First-principles data

crystal; space group; case; theory; remark; result
InAlO3; R3c; under biaxial strain of -1% in the (0001) plane; rev-vdW-DF2; -; harmonic mean of the directional hole effective masses 2.295 mₑ
KAlTe2; P42/m; under biaxial strain of -3% in the (001) plane; r²SCAN; -; "harmonic mean of the directional hole effective masses 0.882 mₑ; energy difference ΔE with respect to the unstrained lattice 4.203 meV per atom; average in-plane stress (tensile positive) -0.485 GPa"
Ga6PAs5; C2; +1% [100] uniaxial strain; MVS; -; harmonic mean of the directional hole effective masses 0.225 mₑ
ordered In0.4Al0.6As0.8Sb0.2; Imm2; -; r²SCAN; doubtful; harmonic mean of the directional hole effective masses 0.378 mₑ
C2I4O2Pt2; C2/c; -; LDA; doubtful: it relaxed to a cell whose proportions differ from the given one's by over 8%; harmonic mean of the directional hole effective masses 1.441 mₑ
C18H12F4; P-1; -; HSE06+D3(BJ); doubtful; harmonic mean of the directional hole effective masses 0.699 mₑ
ordered Cs0.5K0.5InF3; R3; under biaxial strain of +2.4% in the (10-10) plane; HLE17; doubtful; harmonic mean of the directional hole effective masses 2.705 mₑ
Bi3SbV4O16; P2; under biaxial strain of +1.6% in the (100) plane; r²SCAN; doubtful: two programs disagree under PBEsol; harmonic mean of the directional hole effective masses 1.395 mₑ
Ba2Bi2O7; C2/m; -; rMS-RPBEl; doubtful; harmonic mean of the directional hole effective masses 2.487 mₑ
HfZrPdS6; P1; -; rev-vdW-DF2; -; harmonic mean of the directional hole effective masses 0.706 mₑ
KAsS3; Immm; -; mBEEF; doubtful; harmonic mean of the directional hole effective masses 1.196 mₑ
SbCl5; P63/mmc; at p = 0.5 GPa; rev-vdW-DF2; doubtful; harmonic mean of the directional hole effective masses 3.517 mₑ
YScSe2O6F2; Pm; -; GGA-PBEsol; -; harmonic mean of the directional hole effective masses 1.739 mₑ
NaLi2YP2; P-3m1; -; TASK; -; harmonic mean of the directional hole effective masses 0.370 mₑ
ordered Cs2SnCl2I0.5Br1.5; Amm2; -; r²SCAN; -; "harmonic mean of the directional hole effective masses 0.248 mₑ; median optical transition energy 6.308 eV"
Ba2ZnS3; Pnma; +1.6% biaxial strain in the (001) plane; optB88-vdW; -; harmonic mean of the directional hole effective masses 0.712 mₑ
SnPtSSe3; Cm; -; LAK; -; "harmonic mean of the directional hole effective masses 0.500 mₑ; median optical transition energy 3.950 eV"
Cs3K2AuBi2; R-3m; -; r²SCAN; -; harmonic mean of the directional hole effective masses 0.885 mₑ
Sn2GeSSe5; P3m1; -; mBEEF; -; harmonic mean of the directional hole effective masses 0.612 mₑ
CS2; Pbcn; -; PBEsol+D3; -; harmonic mean of the directional hole effective masses 1.540 mₑ
MgV2S4; Pnnm; constrained to the MgNb2S4 lattice; GGA-PBEsol; doubtful: the gap is so narrow that the bands may be inverted; harmonic mean of the directional hole effective masses 0.951 mₑ
C10H10O2S2; C2/c; +0.75% biaxial strain in the (010) plane; rVV10; doubtful; harmonic mean of the directional hole effective masses 3.381 mₑ
LaAuO2; Pnnm; under biaxial strain of +1.5% in the (010) plane; GGA-PBEsol; doubtful; harmonic mean of the directional hole effective masses 0.996 mₑ
Nb3TeI7; P3m1; -1.6% uniaxial strain along [11-20]; rev-vdW-DF2; doubtful; harmonic mean of the directional hole effective masses 1.935 mₑ
Cs2NaTa3O9; P-3m1; -; r²SCAN; doubtful; harmonic mean of the directional hole effective masses 0.856 mₑ
Cd2SeTe; P-4m2; -; PBEsol+D3(BJ); -; harmonic mean of the directional hole effective masses 0.136 mₑ
C10H10F6ClN2P; C2/m; +3% shear deformation between [100] and [010]; r2SCAN+rVV10; doubtful; harmonic mean of the directional hole effective masses 6.306 mₑ
TiPtS3Se; Pm; -; SCAN+rVV10; -; harmonic mean of the directional hole effective masses 0.877 mₑ
Pb2Zn2Se3Te; P3m1; -; GGA-PBEsol; -; harmonic mean of the directional hole effective masses 0.436 mₑ
C8H10N2; P21/c; at p = 4 GPa; rVV10; -; harmonic mean of the directional hole effective masses 1.381 mₑ
C6H10S6; C2; at p = 6 GPa; rVV10; -; harmonic mean of the directional hole effective masses 2.376 mₑ
Ge5Si2; R3m; at p = 4.5 GPa; r²SCAN; -; harmonic mean of the directional hole effective masses 0.128 mₑ